Calculated properties

Calculations on the (1 0 0) surface of tetragonal AlCu2BSe4 (I-4) (10.8 Å film) with hybrid DFT (HSE06) yield a calculated bandgap energy of 1.1 eV.
With hybrid DFT (HSE06), we obtain for the (1 1 0) surface of tetragonal NiCo2Fe (P4mm) (7.0 Å film) a calculated bandgap energy of 0.0 eV.
Calculations on the (0 0 1) surface of tetragonal Sn4Rh (I41/acd) (5.8 Å film) with hybrid DFT (HSE06) yield a calculated bandgap energy of 0.0 eV.
Calculations on the (0 0 1) surface of orthorhombic Cu6Au5Pt (Immm) (17.7 Å film) with hybrid DFT (HSE06) yield a calculated bandgap energy of 0.0 eV.
With DFT-LDA, we obtain for a two-dimensional (2D) nanosheet of monoclinic V2ZrHfSe8 (C2/m) (2 layers) a calculated bandgap energy of 0.0 eV.
Calculations on the (1 1 0) surface of tetragonal InRu4Hf5 (P4/mmm) (6.7 Å film) with hybrid DFT (HSE06) yield a calculated bandgap energy of 0.0 eV.
Calculations on Ca8ZnCd3Si4 (Pm-3m) with hybrid DFT (HSE06) yield a calculated bandgap energy of 0.0 eV.
Calculations on the (1 0 0) surface of tetragonal AuCuCs2Cl2Br4 (I4/mmm) (14.9 Å film) with HSEsol yield a calculated bandgap energy of 1.6 eV.
With DFT (PBEsol), we obtain for the (100) surface of MnGaAl2 (I4/mmm) (5.6 Å film) a calculated bandgap energy of 0.0 eV.
With HSE12, we obtain for the (11-20) surface of trigonal Pd2ZrLaSb2 (P-3m1) (9.1 Å film) a calculated bandgap energy of 0.0 eV.
Calculations on a (110) slab of YMg5Ba4 (about 12 Å thick (on the ordered crystal's own axes), with Ca for the outermost Ba) with DFT (r2SCAN) yield a calculated bandgap energy of 0.0 eV.
Calculations on monoclinic Bi4Y5La3As2Te2 (Cm) with HSEsol yield a calculated bandgap energy of 0.0 eV.